First-principles data

When selenium-site bromine (Br(Se)) (site 3 of 4) in W3MoSe4Te4 [#156] (site fraction 1/12) is calculated with MACE-MPA-0+D3(BJ) (machine-learned potential), the substitution energy is 0.62 eV.
When LaThZn [#46] is calculated with PET-MAD-S 1.6 (machine-learned potential) (remark: doubtful: it relaxed to a cell whose proportions differ from the given one's by over 8%), the bulk elastic modulus is 47 GPa.